DFT results

| formula | system | theory | remark | result |
|---|---|---|---|---|
| the reaction SiH2Br2* → SiH2Br* + Br* on Mo(111) | - | RPBE//rev-vdW-DF2 | not checked against measurements | surface reaction energy ΔE, each adsorbate in its own cell -2.83 eV |
| CaMgSi₂O₆ glass | reaction Si-O + HF → Si-F + H-O of one molecule with one Si-O bond, search over bonds of this kind, lowest result | r²SCAN+rVV10 | this method missed its lab check on reaction energies; a learned potential made the glass; the search is unsure in glasses with a metal | reaction energy relative to the gas-phase molecule and the pristine glass (negative = exothermic) -1.44 eV |
| β-Si3N4(0001) with 6.0 NH2 and 6.0 NH per nm² | etch step (*N)SiF3 + H2S(g) → *NH + SiF3(SH)(g) (H2S breaking the last Si-N back bond; once the site has reacted with 2 HF; the site also has a dative bond), 1.50 nm² cell | r²SCAN+rVV10 | not checked against measurements; other bonds change too; the reference surface relaxed to a lower form | reaction energy from separated reactants to separated products 0.39 eV; relative energy of the adsorbed product state (separated reactants = 0) -0.44 eV; energy required to desorb the volatile reaction product 0.83 eV |
| reaction ScI3* + Si* → ScI2* + SiI* on Sc/Si-terminated ScSi(010) (axes c < a < b) | - | r²SCAN+rVV10//rev-vdW-DF2 | this method puts whole depositions too far uphill | surface reaction energy ΔE, each adsorbate in its own cell 1.52 eV |
| surface reaction Si(CH₃)(OC(CH₃)(CHC(CH₃)(O)))(ads) → SiOC(CH₃)(CHC(CH₃)(O))(ads) + CH₃(ads) on Pt(111) | - | optB88-vdW//rev-vdW-DF2 | not checked against measurements | surface reaction energy ΔE, each adsorbate in its own cell 0.65 eV |
| the reaction Ir(C2H4)2(acac)* → Ir(CH3C(O)CHC(CH2)O)(C2H4)2* + H* on Ir(100) | acac: acetylacetonate | RPBE//rev-vdW-DF2 | this method puts whole depositions too far uphill; a bond is so stretched that an adsorbate may be little more than its pieces | surface reaction energy ΔE, each adsorbate in its own cell -0.92 eV |
| CH₃CH(CH₃)NCHCHNC(CH₃)CH₃(ads) → CH₃CH(CH₃)NCHCNC(CH₃)CH₃(ads) + H(ads) on the Ni(111) surface | - | RPBE//rev-vdW-DF2 | not checked against measurements | surface reaction energy ΔE, each adsorbate in its own cell -0.21 eV |
| the reaction RhF3* → RhF2* + F* on Al/Rh-terminated RhAl(110) precovered with 3.0 Cl per nm² | 1.01 nm² cell | RPBE//rev-vdW-DF2 | this method puts whole depositions too far uphill | surface reaction energy ΔE, each adsorbate in its own cell -0.42 eV |
| surface reaction Ti(CH₃)Cl₃* + SiH₃* → Ti(CH₃)Cl₂* + SiH₃Cl* on an Si/Ti-terminated (131) slab of the C54 polymorph of TiSi₂ (axes a < b < c) | - | RPBE//rev-vdW-DF2 | this method puts whole depositions too far uphill | surface reaction energy ΔE, each adsorbate in its own cell 0.00 eV |
| H atom transfer from adsorbed CHNH₂ to the Si-terminated Mo₅Si₃(110) surface, leaving CNH₂* | - | r²SCAN+rVV10//rev-vdW-DF2 | not checked against measurements | surface reaction energy ΔE, each adsorbate in its own cell -0.39 eV |
| the reaction Al(CH3CH(CH2)CH3)2* + CuCl* → Al(CH3CH(CH2)CH3)2Cl* + Cu* on Al/Cu-terminated η2-CuAl(001) (axes b < c < a) | - | r²SCAN+rVV10//rev-vdW-DF2 | this method puts whole depositions too far uphill | surface reaction energy ΔE, each adsorbate in its own cell 0.18 eV |
| SiH₂I₂* → SiH₂I* + I* elementary reaction on Si-terminated PtSi ((011) facet, axes b < a < c) with an Si precoverage of 15.8 per nm² | surface cell area 1.58 nm² | r²SCAN+rVV10//rev-vdW-DF2 | not checked against measurements; the surface itself rearranges; the layer rearranges into a lower form than its reference; the search may have missed a lower arrangement of the layer | surface reaction energy ΔE, each adsorbate in its own cell -1.26 eV |